DFT results

formula & space group & case & functional & net magnetization [μB per atom] \\
\hline
MnFe$_5$Al$_6$ & P4/mmm & +2.25% [110]/[001] shear strain & PBEsol+SOC & 0.4 \\
Cs2NiRhS4 & P2/c & - & r2SCAN+rVV10 & 0.1 \\